Calculations on monoclinic Ca(N3)Cl (space group P2_1/m) with r2SCAN meta-GGA yield an ε∞ of 3.24, a min. optical phonon freq. (Γ point) of 102 cm^-1 and a maximum zone-center phonon frequency with LO-TO splitting of 2237 cm^-1.

Calculations on tetragonal ordered K0.5Na0.5AgCl2 (space group P4/mmm) with r2SCAN meta-GGA yield an ε∞ of 3.36, a min. optical phonon freq. of 34 cm^-1, a maximum zone-center phonon frequency with LO-TO splitting of 286 cm^-1 and an Ag vibrational wavenumber (in phase with its own images) of 44 cm^-1.

Calculations on monoclinic Li2TiWO6 (space group Pc) with r2SCAN meta-GGA yield an ε∞ of 5.00, a min. optical phonon freq. (Γ point) of -100 cm^-1 and a maximum zone-center phonon frequency with LO-TO splitting of 871 cm^-1.

With HSE06 hybrid DFT, we obtain for monoclinic TiO(SeO3) (space group P2_1/c) an ε∞ of 3.89, a min. optical phonon freq. (Γ point) of 57 cm^-1 and a maximum zone-center phonon frequency with LO-TO splitting of 968 cm^-1.

Calculations on CaPbCu2Te3 (space group Pnma) with r2SCAN meta-GGA yield an ε∞ of 12.01.

With HSE06+D3, we obtain for hexagonal zirconium diiodide (space group P6_3/mmc) an ε∞ of 11.60, a min. optical phonon freq. (Γ point) of 25 cm^-1 and a maximum zone-center phonon frequency with LO-TO splitting of 250 cm^-1.

With r2SCAN meta-GGA, we obtain for monoclinic rubidium metatitanate (space group P2_1/m) an ε∞ of 3.13, a min. optical phonon freq. (Γ point) of 40 cm^-1 and a maximum zone-center phonon frequency with LO-TO splitting of 816 cm^-1.

Calculations on trigonal YSbSiO6 (space group P312) with r2SCAN meta-GGA yield an ε∞ of 3.53, a min. optical phonon freq. (Γ point) of 175 cm^-1, a maximum zone-center phonon frequency with LO-TO splitting of 813 cm^-1 and a mean infrared-active phonon frequency of 239 cm^-1.

Calculations on monoclinic Mg6V4As2O21 (space group C2/m) with r2SCAN meta-GGA yield an ε∞ of 3.65, a min. optical phonon freq. of -84 cm^-1 and a maximum zone-center phonon frequency with LO-TO splitting of 1070 cm^-1.

Calculations on ZnSc2S4 thiospinel with r2SCAN meta-GGA yield an ε∞ of 6.84.

With r2SCAN meta-GGA, we obtain for monoclinic BeSnF4 (space group P2_1/m) an ε∞ of 2.52, a min. optical phonon freq. (Γ point) of 51 cm^-1 and a maximum zone-center phonon frequency with LO-TO splitting of 921 cm^-1.

Calculations on triclinic RbVTeO6 (space group P1) with r2SCAN meta-GGA yield an ε∞ of 4.76, a min. optical phonon freq. of 44 cm^-1, a maximum zone-center phonon frequency with LO-TO splitting of 989 cm^-1, a largest principal component of the Born dynamical charge on vanadium of 10.09 e and a maximum refractive index n over all polarization directions of 2.27.

With r2SCAN meta-GGA, we obtain for rhombohedral KScS2 (space group R-3m) an ε∞ of 5.11, a min. optical phonon freq. (Γ point) of 118 cm^-1, a maximum zone-center phonon frequency with LO-TO splitting of 375 cm^-1, a lowest polar transverse optical phonon frequency ωTO of 182 cm^-1 and a static birefringence Δn(0) of 1.29.

Calculations on trigonal ordered K0.5Na1.5SO4 (space group P-3) with r2SCAN meta-GGA yield an ε∞ of 2.25, a min. optical phonon freq. of 74 cm^-1, a maximum zone-center phonon frequency with LO-TO splitting of 1253 cm^-1 and a 1/ε∞ − 1/ε_0 of 0.282.

With r2SCAN meta-GGA, we obtain for NaTlAl2Te4 (space group I422) an ε∞ of 8.25.

Calculations on KLuInF7 (space group Amm2) with r2SCAN meta-GGA yield an ε∞ of 2.16, a min. optical phonon freq. (Γ point) of 56 cm^-1 and a maximum zone-center phonon frequency with LO-TO splitting of 579 cm^-1.

With r2SCAN meta-GGA, we obtain for monoclinic RbBiCl2F2 (space group P2_1/m) an ε∞ of 2.85.

With r2SCAN meta-GGA, we obtain for SnGe2Te3 (space group P3m1) an ε∞ of 39.42.

Calculations on calcite LuBO3 (space group R-3c) with r2SCAN meta-GGA yield an ε∞ of 3.26, a min. optical phonon freq. (Γ point) of 104 cm^-1 and a maximum zone-center phonon frequency with LO-TO splitting of 1377 cm^-1.

With r2SCAN meta-GGA, we obtain for Pb2SnF6 (space group Cmcm) an ε∞ of 3.13.

With r2SCAN meta-GGA, we obtain for triclinic Pb2(BO3)F (space group P1) an ε∞ of 4.10, a min. optical phonon freq. (Γ point) of 30 cm^-1 and a maximum zone-center phonon frequency with LO-TO splitting of 1317 cm^-1.

Calculations on marcasite FeTe2 (space group Pnnm) with r2SCAN meta-GGA yield an ε∞ of 20.03, a min. optical phonon freq. of 116 cm^-1, a maximum zone-center phonon frequency with LO-TO splitting of 307 cm^-1, a ⟨Z*⟩(Fe) of -4.88 e and a maximum refractive index n over all polarization directions of 4.75.

Calculations on CsTlBi2S4 (space group Pm) with r2SCAN meta-GGA yield an ε∞ of 8.59.

Calculations on orthorhombic Na2PdAs2 (space group Cmcm) with r2SCAN meta-GGA yield an ε∞ of 12.45, a min. optical phonon freq. (Γ point) of 21 cm^-1 and a maximum zone-center phonon frequency with LO-TO splitting of 297 cm^-1.